Computed values

When ordered Cd0.5Hg0.5Te (R3m) is calculated with DFT-PBEsol (remark: without LO-TO splitting), the highest Γ-point phonon frequency is 145 cm-1.
When RhNiTi2 (P4/mmm) (on the lattice of RhNiAl2) is calculated with DFT-PBEsol, the D(E) averaged from about 0.2 eV below to about 0.2 eV above E_F is 1.201 states/eV per atom.
When Bi2Mg2Sr (P-3m1) is calculated with PET-OMat-S (machine-learned potential), the cell volume per atom is 32.9 Å³ per atom.
When fluorite-type PtSn2 (-3% uniaxial strain along [111]) is calculated with DFT-PBEsol, the room-temperature resistivity is 11.9 μΩ cm.
We ran SCAN on NiAs-type CuSn and found that its computed bandgap is 0.00 eV.
We ran PET-OMAD-S (machine-learned potential) on ordered TaAs0.75P0.25 (C2) and found that its incompressibility is 186 GPa.
We ran optB88-vdW on cubic AsB (F-43m) (+0.8% biaxial strain in the (111) plane) and found that its directionally averaged hole effective mass (harmonic mean) is 0.238 mₑ, its strain energy per atom is 1.868 meV per atom and its half-trace of the in-plane stress tensor (compression negative) is 2.631 GPa.
We ran SevenNet-l3i5 (machine-learned potential) on Mo2NbCN2 (I4mm) (remark: doubtful: it relaxed to a cell whose proportions differ from the given one's by over 8%; without LO-TO splitting) and found that its highest Γ-point phonon frequency is 691 cm-1.